First-principles data

compound  symmetry  case  method  thermopower at n = 10¹⁹ cm⁻³ and T = 900 K with a scattering rate proportional to the density of states [uV/K]  S (p = 10¹⁹ cm⁻³, T = 900 K, 1/τ ∝ DOS) [uV/K]
Ga2Cu2TeS3  C2  temperature: 900, bands: hse06, doping: 19  Boltzmann transport with scattering in proportion to the density of states (r2SCAN's bands fitted to HSE06's, with spin-orbit coupling)  -172  403
Mg2Si  Fm-3m  temperature: 900, bands: hse06, doping: 19  Boltzmann transport with scattering in proportion to the density of states (r2SCAN's bands fitted to HSE06's, with spin-orbit coupling)  -289  113
ZnGeAsP  I2_12_12_1  temperature: 900, bands: hse06, doping: 19  Boltzmann transport with scattering in proportion to the density of states (r2SCAN's bands fitted to HSE06's, with spin-orbit coupling)  -409  348
In3GaN4  Cm  temperature: 900, bands: hse06, doping: 19  Boltzmann transport with scattering in proportion to the density of states (r2SCAN's bands fitted to HSE06's, with spin-orbit coupling)  -112  410